Relaxed structures from a DFT study of interstitial N at the 30° Shockley partial in C (Fd-3m)

They can include metastable forms and reference structures, such as a clean host or a free molecule. Learned potentials proposed many of the starting structures, and made any amorphous part.

The defect in the dipole's cell (C576N, net moment 1 μB), relaxed in r2SCAN:
577
Lattice="13.4648 -12.3769 0.6472 12.7765 12.3769 -0.4994 0 0 10.0687" pbc="T T T"
C 7.859 4.354 -0.157
C 7.862 5.915 -0.166
C 10.813 3.85 -0.057
C 15.178 3.862 -0.053
C 16.618 4.385 -0.087
C 12.258 5.908 -0.051
C 16.61 5.915 -0.092
C 9.335 6.425 -0.099
C 18.054 6.433 -0.135
C 9.355 7.973 -0.07
C 9.401 1.782 -0.026
C 13.772 1.802 0.001
C 10.847 2.309 -0.021
C 12.267 4.367 -0.046
C 13.712 6.422 -0.05
C 13.722 7.961 -0.032
C 10.828 8.483 -0.029
C 15.171 8.472 -0.044
C 10.872 10.027 0.028
C 15.194 10.011 -0.006
C 12.337 10.544 0.042
C 8.114 -0.292 0.13
C 9.506 0.237 0.072
C 8.14 -1.854 0.202
C 18.395 -4.351 0.316
C 6.735 -3.942 0.307
C 6.734 -2.455 0.3
C 5.28 -4.428 0.37
C 19.902 -3.877 0.442
C 3.851 -1.859 0.468
C 20.068 -2.369 0.634
C 3.883 -0.281 0.561
C 2.502 0.251 0.626
C 2.627 1.816 0.743
C 21.514 -1.827 0.761
C 25.878 -0.264 0.769
C 24.457 0.263 0.808
C 4.128 2.317 0.805
C 21.531 -0.242 0.918
C 4.161 3.864 0.865
C 21.666 2.381 0.99
C 21.68 3.907 1.003
C 5.644 4.357 0.98
C 20.232 1.89 1.103
C 8.608 3.84 1.143
C 18.787 4.41 1.099
C 18.782 5.93 1.099
C 7.136 6.425 1.069
C 6.024 -0.437 1.2
C 7.181 1.744 1.155
C 15.946 1.812 1.232
C 8.638 2.293 1.187
C 17.374 2.341 1.183
C 13.002 3.854 1.22
C 17.35 3.878 1.157
C 10.072 4.362 1.182
C 14.448 4.372 1.208
C 10.068 5.907 1.177
C 14.438 5.909 1.202
C 11.531 6.422 1.205
C 15.885 6.424 1.18
C 11.547 7.965 1.229
C 15.89 7.955 1.193
C 13.007 8.479 1.241
C 14.575 -0.255 1.318
C 18.912 -0.228 1.292
C 7.345 0.202 1.349
C 11.655 0.251 1.326
C 16.005 0.269 1.286
C 11.591 1.794 1.261
C 13.034 2.313 1.25
C 13.043 10.022 1.286
C 14.496 10.538 1.283
C 11.746 -10.545 1.387
C 13.204 -10.029 1.388
C 13.237 -8.485 1.429
C 14.701 -7.974 1.445
C 11.787 -4.376 1.445
C 13.234 -3.859 1.434
C 13.199 -2.318 1.398
C 10.286 -1.816 1.412
C 14.642 -1.798 1.386
C 10.225 -0.272 1.355
C 10.348 -7.962 1.467
C 10.352 -6.429 1.476
C 14.712 -6.43 1.462
C 11.799 -5.914 1.456
C 16.178 -5.918 1.494
C 16.17 -4.371 1.481
C 8.885 -3.883 1.491
C 17.637 -3.853 1.526
C 8.859 -2.345 1.46
C 17.624 -2.314 1.473
C 6.008 -1.909 1.548
C 20.227 0.412 1.47
C 19.123 -6.455 1.627
C 7.455 -5.937 1.554
C 7.45 -4.417 1.551
C 19.098 -1.792 1.617
C 20.624 -4.407 1.729
C 4.557 -3.916 1.654
C 4.572 -2.392 1.671
C 22.115 -3.893 1.841
C 4.736 0.213 1.794
C 22.209 -2.345 1.944
C 1.783 -0.271 1.867
C 0.365 0.258 1.905
C 23.661 -1.83 1.968
C 23.752 -0.257 2.06
C 22.369 0.276 2.122
C 4.863 1.765 2.06
C 22.391 1.853 2.199
C 6.384 2.246 2.305
C 19.504 2.444 2.347
C 6.385 3.82 2.29
C 19.502 3.933 2.342
C 20.958 4.422 2.284
C 18.096 1.846 2.438
C 7.862 4.347 2.365
C 16.621 4.383 2.429
C 7.865 5.903 2.357
C 16.611 5.915 2.423
C 9.338 6.418 2.425
C 18.057 6.432 2.381
C 18.123 0.282 2.506
C 9.392 1.78 2.495
C 13.775 1.801 2.517
C 10.843 2.306 2.498
C 15.211 2.322 2.491
C 10.812 3.848 2.462
C 15.181 3.861 2.463
C 12.267 4.366 2.471
C 12.259 5.907 2.467
C 13.713 6.422 2.468
C 9.359 7.966 2.454
C 13.724 7.963 2.486
C 10.831 8.481 2.497
C 15.177 8.475 2.473
C 15.208 10.016 2.51
C 13.911 -10.551 2.633
C 12.458 -1.805 2.645
C 12.402 -0.261 2.591
C 16.73 -0.244 2.566
C 9.466 0.239 2.603
C 13.834 0.258 2.567
C 10.885 10.028 2.557
C 12.341 10.544 2.571
C 11.048 -10.015 2.673
C 15.384 -10.035 2.656
C 11.069 -8.476 2.706
C 15.422 -8.492 2.705
C 12.52 -7.967 2.697
C 12.527 -6.427 2.711
C 9.627 -5.919 2.747
C 13.982 -5.914 2.714
C 9.616 -4.388 2.737
C 13.97 -4.373 2.703
C 11.055 -3.865 2.704
C 15.425 -3.857 2.714
C 11.023 -2.326 2.67
C 15.39 -2.315 2.668
C 8.117 -1.836 2.724
C 16.84 -1.79 2.673
C 8.022 -0.301 2.658
C 16.898 -7.989 2.755
C 8.182 -6.438 2.788
C 16.911 -6.437 2.773
C 18.384 -5.929 2.845
C 18.386 -4.368 2.83
C 6.716 -3.899 2.829
C 6.7 -2.354 2.821
C 5.277 -4.42 2.887
C 19.871 -3.852 2.922
C 19.876 -2.279 2.929
C 3.886 -1.858 2.983
C 3.989 -0.301 3.066
C 2.55 0.246 3.126
C 21.43 -1.786 3.154
C 20.272 0.424 3.169
C 25.874 -0.263 3.302
C 21.591 -0.225 3.338
C 24.455 0.268 3.339
C 2.638 1.811 3.255
C 4.133 2.309 3.318
C 4.163 3.86 3.379
C 20.255 1.9 3.528
C 21.677 2.395 3.488
C 21.685 3.914 3.515
C 5.645 4.355 3.497
C 18.786 4.413 3.624
C 18.781 5.932 3.622
C 7.126 6.437 3.575
C 18.965 -0.205 3.745
C 7.159 1.737 3.682
C 8.631 2.286 3.708
C 17.371 2.344 3.702
C 8.604 3.835 3.662
C 13.002 3.854 3.736
C 17.348 3.881 3.677
C 10.071 4.359 3.701
C 14.447 4.372 3.723
C 10.067 5.905 3.696
C 14.437 5.909 3.718
C 11.531 6.42 3.724
C 15.883 6.424 3.696
C 11.547 7.964 3.748
C 15.888 7.954 3.711
C 14.569 -0.255 3.84
C 11.657 0.251 3.834
C 15.997 0.267 3.809
C 11.592 1.795 3.776
C 15.943 1.813 3.752
C 13.033 2.314 3.765
C 13.008 8.478 3.759
C 13.047 10.022 3.804
C 14.501 10.538 3.799
C 11.747 -10.542 3.91
C 13.204 -10.027 3.909
C 13.237 -8.484 3.947
C 13.195 -2.318 3.914
C 10.286 -1.816 3.923
C 14.637 -1.799 3.902
C 10.231 -0.271 3.862
C 7.268 0.201 3.934
C 10.351 -7.958 3.983
C 14.7 -7.973 3.963
C 10.353 -6.427 3.993
C 14.711 -6.429 3.98
C 11.8 -5.913 3.973
C 16.176 -5.918 4.011
C 11.786 -4.375 3.962
C 16.167 -4.369 3.997
C 8.886 -3.883 4.002
C 13.232 -3.859 3.951
C 17.634 -3.848 4.039
C 8.861 -2.345 3.971
C 17.605 -2.296 3.983
C 19.084 -1.747 4.033
C 19.12 -6.456 4.141
C 7.456 -5.936 4.063
C 7.45 -4.417 4.058
C 20.601 -4.374 4.223
C 4.553 -3.919 4.176
C 4.562 -2.399 4.207
C 5.982 -1.905 4.158
C 22.085 -3.873 4.342
C 22.119 -2.318 4.413
C 1.795 -0.271 4.375
C 4.657 0.22 4.378
C 0.376 0.259 4.413
C 23.614 -1.817 4.466
C 5.968 -0.433 4.523
C 23.695 -0.25 4.587
C 22.254 0.297 4.643
C 4.842 1.775 4.589
C 22.354 1.855 4.716
C 6.377 2.258 4.825
C 6.381 3.826 4.808
C 20.96 4.417 4.8
C 18.111 1.842 4.945
C 19.533 2.356 4.857
C 19.519 3.899 4.853
C 7.858 4.353 4.88
C 16.616 4.391 4.942
C 7.858 5.916 4.868
C 16.608 5.918 4.938
C 9.331 6.427 4.936
C 18.054 6.435 4.898
C 18.203 0.307 5.002
C 9.4 1.782 5.009
C 13.769 1.803 5.032
C 10.846 2.309 5.014
C 15.203 2.326 5.004
C 10.813 3.85 4.979
C 15.177 3.864 4.978
C 12.267 4.367 4.988
C 12.258 5.907 4.984
C 13.712 6.422 4.985
C 9.343 7.98 4.961
C 13.722 7.961 5.004
C 10.82 8.485 5.006
C 15.172 8.472 4.992
C 15.196 10.011 5.031
C 13.916 -10.55 5.148
C 12.391 -0.261 5.107
C 16.756 -0.238 5.066
C 9.505 0.237 5.106
C 13.821 0.258 5.082
C 10.86 10.03 5.061
C 12.333 10.546 5.079
C 11.034 -10.02 5.192
C 15.387 -10.037 5.172
C 11.064 -8.478 5.225
C 15.423 -8.493 5.221
C 12.517 -7.968 5.215
C 12.525 -6.427 5.228
C 13.98 -5.914 5.231
C 13.967 -4.372 5.219
C 11.052 -3.865 5.221
C 15.421 -3.856 5.229
C 11.018 -2.325 5.187
C 15.38 -2.311 5.18
C 8.14 -1.854 5.236
C 12.451 -1.805 5.16
C 16.829 -1.784 5.18
C 8.114 -0.292 5.165
C 16.898 -7.99 5.271
C 8.18 -6.435 5.305
C 16.91 -6.437 5.289
C 9.625 -5.918 5.264
C 9.613 -4.386 5.254
C 18.377 -4.362 5.34
C 6.736 -3.941 5.341
C 6.734 -2.455 5.334
C 18.381 -5.926 5.359
C 5.28 -4.427 5.404
C 19.852 -3.831 5.416
C 19.845 -2.248 5.372
C 3.852 -1.859 5.503
C 3.884 -0.281 5.596
C 21.378 -1.769 5.656
C 2.503 0.251 5.661
C 25.877 -0.263 5.806
C 24.457 0.266 5.844
C 2.627 1.816 5.779
C 4.128 2.318 5.84
C 21.503 -0.215 5.908
C 4.16 3.864 5.899
C 21.664 2.391 6.021
C 21.68 3.913 6.037
C 5.643 4.359 6.014
C 20.225 1.916 6.128
C 18.784 4.419 6.13
C 18.781 5.935 6.132
C 7.12 6.447 6.088
C 6.025 -0.437 6.235
C 7.181 1.745 6.189
C 8.637 2.294 6.222
C 17.36 2.367 6.202
C 8.607 3.842 6.177
C 17.343 3.892 6.183
C 10.07 4.364 6.216
C 14.447 4.373 6.241
C 10.064 5.911 6.21
C 14.438 5.909 6.236
C 11.528 6.424 6.239
C 15.884 6.425 6.214
C 15.89 7.956 6.227
C 14.56 -0.251 6.344
C 18.872 -0.181 6.294
C 15.984 0.277 6.307
C 11.59 1.795 6.295
C 15.936 1.822 6.258
C 13.032 2.314 6.283
C 13.001 3.855 6.254
C 11.541 7.968 6.261
C 13.003 8.48 6.275
C 13.038 10.023 6.32
C 14.494 10.538 6.318
C 11.746 -10.542 6.422
C 13.204 -10.028 6.423
C 13.189 -2.317 6.428
C 10.285 -1.815 6.446
C 14.624 -1.797 6.412
C 10.224 -0.272 6.389
C 7.345 0.203 6.384
C 11.653 0.252 6.359
C 13.237 -8.485 6.464
C 10.348 -7.959 6.502
C 14.7 -7.974 6.48
C 10.352 -6.427 6.51
C 14.71 -6.43 6.497
C 11.799 -5.913 6.49
C 16.174 -5.918 6.528
C 11.785 -4.376 6.48
C 16.162 -4.369 6.512
C 8.885 -3.882 6.525
C 13.23 -3.859 6.467
C 17.621 -3.845 6.549
C 8.859 -2.345 6.494
C 17.574 -2.293 6.478
C 19.033 -1.741 6.48
C 20.204 0.446 6.476
C 7.455 -5.934 6.588
C 7.45 -4.416 6.585
C 6.009 -1.909 6.582
C 19.117 -6.45 6.657
C 20.591 -4.36 6.732
C 4.558 -3.915 6.689
C 4.573 -2.392 6.705
C 4.737 0.214 6.829
C 22.077 -3.868 6.852
C 22.106 -2.323 6.917
C 1.782 -0.27 6.902
C 0.362 0.259 6.94
C 23.611 -1.821 6.974
C 23.731 -0.256 7.086
C 22.345 0.275 7.146
C 4.863 1.766 7.094
C 22.382 1.853 7.229
C 6.384 2.248 7.339
C 6.384 3.825 7.323
C 20.957 4.426 7.319
C 18.069 1.889 7.444
C 19.493 2.464 7.372
C 19.498 3.945 7.374
C 7.858 4.355 7.395
C 7.858 5.921 7.383
C 18.056 6.433 7.417
C 18.065 0.363 7.475
C 9.392 1.781 7.529
C 10.843 2.307 7.532
C 15.206 2.326 7.523
C 10.811 3.85 7.495
C 15.179 3.864 7.497
C 12.266 4.367 7.505
C 16.619 4.388 7.462
C 12.257 5.909 7.5
C 16.61 5.917 7.458
C 9.33 6.43 7.451
C 13.712 6.423 7.502
C 9.343 7.983 7.476
C 13.723 7.963 7.519
C 10.818 8.487 7.522
C 15.176 8.474 7.507
C 15.207 10.016 7.544
C 12.399 -0.26 7.625
C 16.693 -0.218 7.576
C 9.466 0.239 7.637
C 13.829 0.26 7.6
C 13.772 1.803 7.551
C 10.855 10.03 7.576
C 12.326 10.545 7.596
C 13.91 -10.55 7.668
C 11.043 -10.017 7.707
C 15.384 -10.035 7.691
C 11.067 -8.477 7.741
C 15.422 -8.492 7.74
C 12.518 -7.967 7.732
C 12.526 -6.427 7.745
C 13.98 -5.914 7.749
C 13.967 -4.372 7.737
C 11.055 -3.865 7.739
C 15.418 -3.854 7.745
C 11.022 -2.325 7.706
C 15.363 -2.308 7.688
C 12.456 -1.804 7.679
C 16.786 -1.776 7.677
C 8.023 -0.301 7.693
C 16.897 -7.987 7.79
C 8.183 -6.436 7.823
C 16.909 -6.434 7.807
C 9.627 -5.918 7.782
C 9.616 -4.387 7.772
C 19.794 -2.247 7.791
C 8.118 -1.835 7.758
C 18.379 -5.922 7.876
C 5.277 -4.419 7.923
C 18.373 -4.358 7.854
C 6.716 -3.899 7.864
C 19.833 -3.815 7.926
C 6.701 -2.354 7.855
C 3.886 -1.858 8.017
C 3.988 -0.301 8.1
C 20.235 0.44 8.146
C 21.377 -1.771 8.168
C 2.549 0.247 8.16
C 25.865 -0.263 8.332
C 2.638 1.811 8.289
C 21.548 -0.229 8.36
C 24.442 0.265 8.37
C 4.133 2.31 8.352
C 4.163 3.863 8.413
C 20.242 1.903 8.548
C 21.669 2.39 8.519
C 21.682 3.912 8.549
C 5.645 4.36 8.53
C 18.85 -0.105 8.627
C 7.124 6.45 8.603
C 7.159 1.738 8.716
C 8.63 2.288 8.74
C 17.365 2.353 8.734
C 8.603 3.839 8.694
C 17.346 3.885 8.714
C 10.07 4.362 8.732
C 18.785 4.414 8.661
C 10.064 5.909 8.726
C 18.781 5.932 8.658
C 15.883 6.423 8.732
C 15.888 7.953 8.746
C 18.888 -1.605 8.777
C 15.988 0.275 8.84
C 11.592 1.795 8.811
C 15.939 1.819 8.787
C 13.034 2.314 8.801
C 13.002 3.855 8.771
C 14.447 4.372 8.759
C 14.437 5.909 8.753
C 11.529 6.423 8.755
C 11.543 7.967 8.777
C 13.005 8.479 8.79
C 13.041 10.022 8.832
C 14.497 10.538 8.83
C 11.74 -10.544 8.943
C 13.201 -10.028 8.942
C 14.634 -1.796 8.937
C 10.232 -0.271 8.897
C 14.565 -0.252 8.875
C 11.658 0.252 8.869
C 13.236 -8.485 8.982
C 10.349 -7.96 9.018
C 14.7 -7.973 8.998
C 10.353 -6.427 9.028
C 14.712 -6.428 9.014
C 11.799 -5.913 9.008
C 16.177 -5.914 9.045
C 11.787 -4.375 8.998
C 16.169 -4.363 9.032
C 8.886 -3.883 9.037
C 13.232 -3.858 8.987
C 8.861 -2.345 9.006
C 13.195 -2.317 8.951
C 17.542 -2.272 8.961
C 10.287 -1.816 8.958
C 7.268 0.201 8.968
C 7.455 -5.936 9.098
C 7.45 -4.417 9.093
C 17.636 -3.83 9.063
C 19.12 -6.447 9.173
C 4.553 -3.919 9.211
C 4.562 -2.4 9.241
C 5.982 -1.905 9.193
C 20.604 -4.354 9.26
C 22.088 -3.87 9.375
C 1.793 -0.271 9.407
C 4.657 0.22 9.412
C 0.373 0.258 9.445
C 22.125 -2.328 9.464
C 23.61 -1.82 9.496
C 5.968 -0.433 9.557
C 23.684 -0.256 9.616
C 4.842 1.775 9.623
N 19.807 -1.506 9.735
C 22.233 0.278 9.681
C 22.344 1.843 9.752
C 6.382 3.827 9.841
C 20.959 4.412 9.836
C 6.377 2.259 9.859
C 19.534 2.341 9.894
C 19.52 3.89 9.891
C 18.192 0.304 10.018
C 18.111 1.834 9.984
C 15.207 2.324 10.044
C 12.395 -0.261 10.145
C 16.759 -0.236 10.103
C 13.826 0.258 10.121
C 13.914 -10.551 10.181
C 11.028 -10.026 10.226
C 15.387 -10.036 10.205
C 12.516 -7.97 10.249
C 11.02 -2.325 10.223
C 15.392 -2.309 10.222
C 12.455 -1.805 10.198
C 16.845 -1.776 10.212
C 11.061 -8.482 10.259
C 15.424 -8.492 10.255
C 16.9 -7.988 10.305
C 8.18 -6.438 10.34
C 12.526 -6.428 10.263
C 16.913 -6.433 10.324
C 9.625 -5.92 10.299
C 13.982 -5.914 10.266
C 9.613 -4.387 10.289
C 13.971 -4.371 10.255
C 11.053 -3.865 10.256
C 15.428 -3.853 10.266
C 18.387 -5.92 10.394
